First-principles data

According to LC-ωPBE-D3(BJ)/SMD//B3LYP-D4 with no outer waters and a literature proton hydration energy, the aqueous equilibrium C2HO4⁻ ⇌ C2O4²⁻ + H⁺ (ligand, in any protonation state: oxalate) (remark: the same calculation in ωB97M-V/SMD missed its lab check; the method's mean absolute error on like measurements is 3.8 log units) has a dissociation constant (pKa, 25 °C) of 10.1.

According to ωB97M-V/SMD//B3LYP-D4 with no outer waters and a literature proton hydration energy, the ionization equilibrium [Sn(H2PO4)(H2O)4]⁺ ⇌ H⁺ + [Sn(HPO4)(H2O)3] + H2O in aqueous media (ligand, in any protonation state: phosphate) (remark: this method missed its lab check; the method's mean absolute error on like measurements is 4.1 log units) has a dissociation constant (pKa, 25 °C) of -1.7 and a standard Gibbs free energy change for the reaction at 25 °C of -9.8 kJ mol⁻¹.

According to PBE0-D3(BJ)/SMD//B3LYP-D4 with no outer waters and a literature proton hydration energy, the loss of H⁺ from [Pd(OH)3(H2O)]⁻ to give [Pd(OH)4]²⁻ in aqueous solution (remark: the same calculation in ωB97M-V/SMD missed its lab check; the method's mean absolute error on like measurements is 4.1 log units) has a dissociation constant (pKa, 25 °C) of 15.2.

At the ωB97M-V/SMD//B3LYP-D4 with no outer waters and a literature proton hydration energy level, the aqueous equilibrium C3H12N2²⁺ ⇌ C3H11N2⁺ + H⁺ (ligand, in any protonation state: 1,3-diaminopropane) (remark: this method missed its lab check; the method's mean absolute error on like measurements is 3.0 log units) shows a dissociation constant (pKa, 25 °C) of 5.2 and a standard Gibbs free energy change for the reaction at 25 °C of 29.8 kJ mol⁻¹.

According to ωB97M-V/SMD//B3LYP-D4 with 12 explicit outer waters, the conversion of [In(C6H5O7)(H2O)4] to [In(C6H5O7)(OH)(H2O)2]⁻ in water by H⁺ dissociation coupled with H2O elimination (ligand, in any protonation state: citrate) (remark: this method missed its lab check; the method's mean absolute error on like measurements is 1.6 log units) has a dissociation constant (pKa, 25 °C) of 3.7 and a standard Gibbs free energy change for the reaction at 25 °C of 21.3 kJ mol⁻¹.

According to ωB97M-V/SMD//B3LYP-D4 with 12 explicit outer waters plus a DLPNO-CCSD(T) correction found without them, the aqueous equilibrium C4H3O4⁻ ⇌ C4H2O4²⁻ + H⁺ (ligand, in any protonation state: maleate) (remark: the method's mean absolute error on like measurements is 1.0 log units) has a dissociation constant (pKa, 25 °C) of 5.1.

At the PBE0-D3(BJ)/SMD//B3LYP-D4 with 12 explicit outer waters level, the aqueous equilibrium [CoCl5(H2O)]²⁻ ⇌ [CoCl5(OH)]³⁻ + H⁺ (remark: the same calculation in ωB97M-V/SMD missed its lab check; the method's mean absolute error on like measurements is 2.2 log units; a species may have a lower form; a closed shell was kept, though an open one is lower; a species often fell apart among outer waters) shows a dissociation constant (pKa, 25 °C) of 7.4.

According to r²SCAN-D4/SMD//B3LYP-D4 with no outer waters and a literature proton hydration energy, the aqueous equilibrium [Rh(H2O)6]³⁺ ⇌ [Rh(OH)(H2O)5]²⁺ + H⁺ (remark: the same calculation in ωB97M-V/SMD missed its lab check; the method's mean absolute error on like measurements is 4.0 log units) has a dissociation constant (pKa, 25 °C) of -4.7.

According to ωB97M-V/SMD//B3LYP-D4 with no outer waters and a literature proton hydration energy, the aqueous equilibrium [Ce(H2PO4)(H2O)8]³⁺ ⇌ [Ce(H2PO4)(OH)(H2O)6]²⁺ + H2O + H⁺ (ligand, in any protonation state: phosphate) (remark: this method missed its lab check; the method's mean absolute error on like measurements is 4.1 log units) has a dissociation constant (pKa, 25 °C) of -7.7 and a standard Gibbs free energy change for the reaction at 25 °C of -44.0 kJ mol⁻¹.

According to r²SCAN-D4/SMD//B3LYP-D4 with 12 explicit outer waters, the loss of H⁺ from [Pt(NH3)2(H2O)2]²⁺ to form [Pt(NH3)2(OH)(H2O)]⁺ in aqueous solution (remark: the same calculation in ωB97M-V/SMD missed its lab check; the method's mean absolute error on like measurements is 2.6 log units) has a dissociation constant (pKa, 25 °C) of 1.8.

According to DLPNO-CCSD(T)/CBS//B3LYP-D4 plus ωB97M-V/SMD solvation with no outer waters and a literature proton hydration energy, the aqueous-phase deprotonation step [TaF2(OH)3(H2O)] → [TaF2(OH)4]⁻ + H⁺ (remark: the same calculation in ωB97M-V/SMD missed its lab check; the method's mean absolute error on like measurements is 4.4 log units) has a dissociation constant (pKa, 25 °C) of 4.2.

According to PBE0-D3(BJ)/SMD//B3LYP-D4 with no outer waters and a literature proton hydration energy, the aqueous-phase deprotonation step [NbO(H3SiO4)(OH)2(H2O)2] → [NbO(H3SiO4)(OH)3(H2O)]⁻ + H⁺ (ligand, in any protonation state: silicate) (remark: the same calculation in ωB97M-V/SMD missed its lab check; the method's mean absolute error on like measurements is 4.1 log units) has a dissociation constant (pKa, 25 °C) of 7.3.

At the ωB97M-V/SMD//B3LYP-D4 with no outer waters and a literature proton hydration energy level, the loss of H⁺ from [MoO2F3(H2O)]⁻ to give [MoO2F3(OH)]²⁻ in aqueous solution (remark: this method missed its lab check; the method's mean absolute error on like measurements is 4.1 log units) shows a dissociation constant (pKa, 25 °C) of 9.3 and a standard Gibbs free energy change for the reaction at 25 °C of 53.1 kJ mol⁻¹.

According to ωB97M-V/C-PCM//B3LYP-D4 with no outer waters and a literature proton hydration energy, the aqueous equilibrium [Ti(H2O)7]⁴⁺ ⇌ [Ti(OH)(H2O)5]³⁺ + H2O + H⁺ (remark: the same calculation in ωB97M-V/SMD missed its lab check) has a dissociation constant (pKa, 25 °C) of -37.3.

At the PBE0-D3(BJ)/SMD//B3LYP-D4 with 12 explicit outer waters level, H⁺ release on reaction of aqueous [MoOF(OH)3]⁻ with H2O to form [MoOF(OH)4]²⁻ (remark: the same calculation in ωB97M-V/SMD missed its lab check; the method's mean absolute error on like measurements is 2.2 log units) shows a dissociation constant (pKa, 25 °C) of 8.9.

According to r²SCAN-D4/SMD//B3LYP-D4 with 12 explicit outer waters, the loss of H⁺ from [Co(C6H5O7)(H2O)3]⁻ to give [Co(C6H5O7)(OH)(H2O)2]²⁻ in aqueous solution (ligand, in any protonation state: citrate) (remark: the same calculation in ωB97M-V/SMD missed its lab check; the method's mean absolute error on like measurements is 2.6 log units) has a dissociation constant (pKa, 25 °C) of 11.0.

At the ωB97M-V/C-PCM//B3LYP-D4 with no outer waters and a literature proton hydration energy level, the ionization equilibrium [Co(C2HO4)(H2O)5]⁺ ⇌ H⁺ + [Co(C2O4)(H2O)4] + H2O in aqueous media (ligand, in any protonation state: oxalate) (remark: the same calculation in ωB97M-V/SMD missed its lab check) shows a dissociation constant (pKa, 25 °C) of -2.1.

At the PBE0-D3(BJ)/SMD//B3LYP-D4 with 12 explicit outer waters level, the loss of H⁺ from [NbO(O2)(OH)2(H2O)2]⁻ to give [NbO(O2)(OH)3(H2O)]²⁻ in aqueous solution (ligand, in any protonation state: peroxide) (remark: the same calculation in ωB97M-V/SMD missed its lab check; the method's mean absolute error on like measurements is 2.2 log units) shows a dissociation constant (pKa, 25 °C) of 7.7.

According to r²SCAN-D4/SMD//B3LYP-D4 with no outer waters and a literature proton hydration energy, [RuO4](aq) + H2O ⇌ [RuO4(OH)]⁻(aq) + H⁺(aq) (remark: the same calculation in ωB97M-V/SMD missed its lab check; the method's mean absolute error on like measurements is 4.0 log units) has a dissociation constant (pKa, 25 °C) of 20.2.

According to PBE0-D3(BJ)/SMD//B3LYP-D4 with no outer waters and a literature proton hydration energy, the aqueous equilibrium [Sc(OH)(H2O)5]²⁺ ⇌ [Sc(OH)2(H2O)4]⁺ + H⁺ (remark: the same calculation in ωB97M-V/SMD missed its lab check; the method's mean absolute error on like measurements is 4.1 log units; a structure keeps a stray imaginary mode) has a dissociation constant (pKa, 25 °C) of 4.9.

According to r²SCAN-D4/SMD//B3LYP-D4 with 12 explicit outer waters, the aqueous equilibrium [Fe(CH3N5)(OH)(H2O)4]²⁺ ⇌ [Fe(CH3N5)(OH)2(H2O)3]⁺ + H⁺ (ligand, in any protonation state: 5-aminotetrazolate) (remark: the same calculation in ωB97M-V/SMD missed its lab check; the method's mean absolute error on like measurements is 2.6 log units) has a dissociation constant (pKa, 25 °C) of 2.1.

According to PBE0-D3(BJ)/SMD//B3LYP-D4 with 12 explicit outer waters, the aqueous-phase deprotonation step [Pd(OH)4(H2O)2] → [Pd(OH)5(H2O)]⁻ + H⁺ (remark: the same calculation in ωB97M-V/SMD missed its lab check; the method's mean absolute error on like measurements is 2.2 log units) has a dissociation constant (pKa, 25 °C) of 4.3.

According to PBE0-D3(BJ)/SMD//B3LYP-D4 with 12 explicit outer waters, the ionic dissociation of C5H9NO2 in liquid H2O yielding C5H8NO2⁻ + H⁺ (ligand, in any protonation state: L-prolinate) (remark: the method's mean absolute error on like measurements is 1.6 log units) has a dissociation constant (pKa, 25 °C) of 8.7.

At the PBE0-D3(BJ)/SMD//B3LYP-D4 with 12 explicit outer waters level, the loss of H⁺ from [Fe(C2H3N3)(H2O)5]²⁺ to form [Fe(C2H2N3)(H2O)5]⁺ in aqueous solution (ligand, in any protonation state: 1,2,4-triazole) (remark: the same calculation in ωB97M-V/SMD missed its lab check; the method's mean absolute error on like measurements is 2.2 log units) shows a dissociation constant (pKa, 25 °C) of 7.4.